First-principles data

DFT (r2SCAN) run on In4ZnAs4Te (Cc) finished: shear modulus = 27 GPa, Young's modulus = 68 GPa
r2SCAN+D4 run on BiAsS3 (P21/c) finished: shear modulus = 16 GPa, Young's modulus = 38 GPa
DFT (r2SCAN) run on TiHf6N8 (P-1) finished: shear modulus = 168 GPa, Young's modulus = 408 GPa
DFT (r2SCAN) run on Ba3LiTeF5 (P4/nmm) finished: shear modulus = 25 GPa, Young's modulus = 64 GPa
DFT (r2SCAN) run on ThTeSe (Pnma) finished: shear modulus = 36 GPa, Young's modulus = 94 GPa
DFT (r2SCAN) run on Pt8Ru8Sc15Si (F-43m) finished: shear modulus = 64 GPa, Young's modulus = 169 GPa
r2SCAN+rVV10 run on MoNbInO7 (P-3) finished: shear modulus = 35 GPa, Young's modulus = 90 GPa
DFT (r2SCAN) run on Bi2Sn6Cu7 (P-3m1) finished: shear modulus = 27 GPa, Young's modulus = 73 GPa
DFT (r2SCAN) run on Ta3Sc2Ge4 (Pnma) finished: shear modulus = 93 GPa, Young's modulus = 233 GPa
DFT-PBEsol run on NaHf2Ta2Al13Si (P4/nmm) finished: shear modulus = 76 GPa, Young's modulus = 180 GPa
DFT (r2SCAN) run on Zr2Nb3N6 (P63/mcm) finished: shear modulus = 170 GPa, Young's modulus = 420 GPa
DFT (r2SCAN) run on PtPd2Ge (Pnma) finished: shear modulus = 44 GPa, Young's modulus = 122 GPa
DFT (r2SCAN) run on Au5MgBa3 (P63/mcm) finished: shear modulus = 15 GPa, Young's modulus = 39 GPa
r2SCAN+rVV10 run on AlInAg2Te4 (I-4) finished: shear modulus = 15 GPa, Young's modulus = 41 GPa
DFT (r2SCAN) run on Si3As2H6 (I213) finished: shear modulus = 2 GPa, Young's modulus = 5 GPa
DFT (r2SCAN) run on CaPt2Ga2 (I4/mmm) finished: shear modulus = 46 GPa, Young's modulus = 121 GPa